DFT results

ωB97X gives Sn substituting for Ge (site 1 of 2) in GeS2 [Fdd2] (1 in 12) a theoretical widest gap near the Fermi level of 8.591 eV and a theoretical gap between filled and empty levels of 8.591 eV. Measurements on undoped GeS2 (amorphous) find an optical gap of 3.07 eV. PET-MAD-S 1.6 (machine-learned potential) gives a neutral missing Zr atom (v$_{\mathrm{Zr}}$) (site 2 of 3) in C2 Ta1 Zr1 [P3m1] (36-atom cell, from the pure elements) a defect formation energy of 7.7 eV. vdW-DF2 gives Pd substituting for W (site 1 of 2) in monoclinic WO3 [P21/c] (1 in 8) (remark: doubtful: the moment doesn't fit the electron count, so bands are partly filled on this k-mesh) a net spin moment of the cell of 1.334 μB and a largest spin moment on one atom of 0.128 μB. DFT (PBEsol) predicts that Rh2 Sc3 [P$\bar{3}$m1] has an energy of formation of -0.7 eV/atom. hybrid DFT (HSE06) predicts that Al2 Ni5 Pt1 [I4/mmm] has a theoretical band gap of 0.0 eV. HISS gives Co2Pt2Cu [Imm2] a net moment of 0.9 μB/atom. r2SCAN+D3(BJ) gives a sheet of Mo2SSe3 (remark: doubtful) an ionization energy of 5.8 eV. DFT (PBEsol) gives Mo-site Cr (Cr$_{\mathrm{Mo}}$) (site 1 of 3) in C2 Mo3 N3 Ta2 [P3m1] (1 in 12) a density of states within about 0.4 eV of the Fermi level of 0.246 states/eV per atom. rMS-RPBEl predicts that a neutral Rh antisite on the Hf site (Rh$_{\mathrm{Hf}}$) in Hf1 Ni1 Rh1 Sn1 [F$\bar{4}$3m] (32-atom cell) has a density of states within about 0.4 eV of the Fermi level of 0.681 states/eV per atom. PET-OMAD-S (machine-learned potential) gives Sn-site Pb (Pb$_{\mathrm{Sn}}$) in Sn1 Y1 Zn1 [P6$_3$/mmc] (1 in 12) a substitution energy of 0.6 eV. HSE06+D3(BJ) predicts that Sb-site Nb (Nb$_{\mathrm{Sb}}$) (site 2 of 4) in Sb8 Te3 [R$\bar{3}$m] (4.17% Nb) has a density of states within about 0.4 eV of the Fermi level of 0.261 states/eV per atom. BEEF-vdW predicts that a neutral In-on-Al antisite (site 2 of 2) in InAl3Sb4 [I-42m] (32-atom cell, from the pure elements) (remark: doubtful: it includes the strain energy of another functional's geometry) has a defect formation energy of 0.4 eV.